Within r2SCAN+SOC, C7H2Ag2O6 (C2/c) is found to have an intrinsic thermopower at 900 K of 433 uV/K.
Holes in CuInZrSeS2 (Cmcm) was studied in r2SCAN+SOC (remark: The undoped crystal's own electrons and holes change the coefficient by 10 μV/K or more up to 10¹⁸ per cm³ at 600 K and up to 10¹⁹ at 900 K, and the second set's often at heavier doping and lower temperature too. Those values hang on the gap, and on giving electrons and holes the same relaxation time. r2SCAN usually makes a gap too narrow. HSE06 gives these bands a gap of 1.06 eV), where its (S²σ/τ)_max at T = 300 K equals 10 ×10¹⁰ W/(m K² s), its (S²σ/τ)_max at T = 600 K equals 25 ×10¹⁰ W/(m K² s) and its (S²σ/τ)_max at T = 900 K equals 38 ×10¹⁰ W/(m K² s).
Within r2SCAN+SOC, valence-band holes in HgCd₂S₃ (Cmc2₁) (remark: The undoped crystal's own electrons and holes change the coefficient by 10 μV/K or more up to 10¹⁸ per cm³ at 900 K, and the second set's often at heavier doping and lower temperature too. Those values hang on the gap, and on giving electrons and holes the same relaxation time. r2SCAN usually makes a gap too narrow. HSE06 gives these bands a gap of 1.60 eV) is found to have a (S²σ/τ)_max at T = 300 K of 10 ×10¹⁰ W/(m K² s), a (S²σ/τ)_max at T = 600 K of 30 ×10¹⁰ W/(m K² s) and a (S²σ/τ)_max at T = 900 K of 51 ×10¹⁰ W/(m K² s).
Within r2SCAN+rVV10, molybdenum sulfide selenide (MoSeS) (P3̄m1) is found to have a wavenumber shift per unit pressure of the highest-lying mode of 4.2 cm-1/GPa, a −∂ln ν/∂ln V for the topmost phonon mode of 0.32, a minimum phonon Gruneisen parameter with a low-frequency cutoff of 50 cm-1 of 0.14 and a B0 of 35 GPa.
RbSbB₂O₆ (Cc) was studied in r2SCAN (remark: without LO-TO splitting), where its maximum zone-center phonon frequency (no LO-TO splitting) equals 1407 1/cm.
Within HSE06, lanthanum sulfate (La₂(SO₄)₃) (C2/c) is found to have an optical dielectric constant of 2.63, a refractive index of 1.62, a linear birefringence of 0.045, a sub-bandgap reflectance of 0.056 and an optical polarizability of 21.1 Å³ per formula unit.
zirconium tritelluride (ZrTe₃) (P2₁/m) (T = 600 K) was studied in r2SCAN+rVV10, where its frequency at 50% cumulative lattice thermal conductivity equals 43 1/cm and its frequency at 90% cumulative lattice thermal conductivity equals 88 1/cm.
Within r2SCAN+SOC, potassium diuranate (K₂U₂O₇) (P2₁/c) is found to have an intrinsic Seebeck coefficient along the direction of highest electrical conductivity at 900 K of -130 uV/K, a thermopower S at 900 K (undoped, direction of second-highest electrical conductivity) of -364 uV/K and a 900 K undoped thermopower along the axis of third-highest σ of 998 uV/K.
Within r2SCAN, InGeTe₃ (P3̄1m) is found to have a Fröhlich coupling constant αh of 0.60 and an electron Fröhlich coupling constant of 0.52.
Ca2ZnAs2 (Cmc21) (at 300 K) was studied in r2SCAN, where its frequency at 50% cumulative lattice thermal conductivity equals 51 1/cm and its frequency at 90% cumulative lattice thermal conductivity equals 143 1/cm.
BaBiAlS₄ (P2₁/m) was studied in r2SCAN+SOC, where its relaxation-time-normalized electrical conductivity of the undoped crystal at 900 K equals 0.00011 ×10¹⁸ per Ω m s.
Valence-band holes in La₂Ti₄O₁₁ (C2/c) was studied in r2SCAN+SOC, where its Seebeck coefficient S at T = 300 K and doping concentration 1e+18 cm⁻³ equals 729 uV/K, its Seebeck coefficient S at T = 300 K and doping concentration 1e+19 cm⁻³ equals 531 uV/K, its Seebeck coefficient S at T = 300 K and doping concentration 1e+20 cm⁻³ equals 333 uV/K and its Seebeck coefficient S at T = 300 K and doping concentration 1e+21 cm⁻³ equals 139 uV/K.
NiGeSbO₆ (P3̄1c) was studied in r2SCAN+U, where its average self-force constant of Ni equals 158 N/m, its average self-force constant of Ge equals 352 N/m, its average self-force constant of Sb equals 488 N/m and its average self-force constant of O equals 231 N/m.
Within r2SCAN+SOC, valence-band holes in hexagonal yttrium oxysulfide is found to have a (S²σ/τ)_max at T = 300 K of 13 ×10¹⁰ W/(m K² s), a (S²σ/τ)_max at T = 600 K of 30 ×10¹⁰ W/(m K² s) and a (S²σ/τ)_max at T = 900 K of 44 ×10¹⁰ W/(m K² s).
tin monosulfide (SnS) (P1̄) was studied in HSE06+SOC, where its intrinsic carrier concentration ni at T = 600 K equals 1.6e+15 per cm³ and its intrinsic carrier concentration ni at T = 900 K equals 8.3e+16 per cm³.
Holes in CaZn2Sb2 (P-3m1) was studied in r2SCAN+SOC (remark: The undoped crystal's own electrons and holes change the coefficient by 10 μV/K or more up to 10¹⁹ per cm³ at 300 K, up to 10¹⁹ at 600 K and up to 10²⁰ at 900 K, and the second set's often at heavier doping and lower temperature too. Those values, of which some even have their sign reversed, hang on the overlap, and on giving electrons and holes the same relaxation time. r2SCAN can close a real gap. HSE06 gives these bands a gap of 0.27 eV), where its Seebeck coefficient S at T = 600 K and doping concentration 1e+18 cm⁻³ equals -77 uV/K, its Seebeck coefficient S at T = 600 K and doping concentration 1e+19 cm⁻³ equals -27 uV/K and its Seebeck coefficient S at T = 600 K and doping concentration 1e+20 cm⁻³ equals 101 uV/K.